Within r²SCAN+rVV10, diethylzinc on clean Ti(0001) (molecular adsorption, coverage 0.84 nm⁻²) (remark: the slab's magnetism is unchecked; the slab's magnetism is probably much exaggerated; at best metastable, as a reacted form is lower in r2SCAN+rVV10; some Bader basins are ill defined) is found to have a total Bader charge summed over the adsorbate atoms, net of nuclear charge of -1.01 e. EtOH adsorbed on Si(100)-(2×1), with one OH and one H on each dimer, and every OH on the same side of the row (coverage 0.85 per nm², intact) was studied in r²SCAN+rVV10, where its total Bader charge summed over the adsorbate atoms, net of nuclear charge equals 0.01 e and its vacuum-level change caused by the adsorbate equals 0.09 eV. Within rev-vdW-DF2, Cl adsorbed on the Al/Ni-terminated (110) surface of NiAl with 10.7 preadsorbed O atoms per nm² (0.94 nm² of surface per periodic cell) (remark: the surface itself rearranges) is found to have a q$_{Bader}$(ads) of -0.63 e, an adsorption-induced work function shift Δφ of 0.06 eV and a highest-frequency harmonic mode of the adsorbate of 210 cm⁻¹. pyridine adsorbed on θ-TaN(0001), with a full layer of NH in the places of the next N (molecular adsorption, coverage 1.12 nm⁻²) was studied in r²SCAN+rVV10 (remark: an idealized termination), where its total Bader charge summed over the adsorbate atoms, net of nuclear charge equals 0.00 e and its ΔWF on adsorption equals -0.03 eV.